First-principles data

At the DFT (r2SCAN) level, LiSc(CO₃)₂ (R3̄, #148) shows a volume of 9.8 Å³ per atom. At the DFT (r2SCAN) level, SrNi4Sb2 (R-3m) shows a volume of 17.9 Å³ per atom.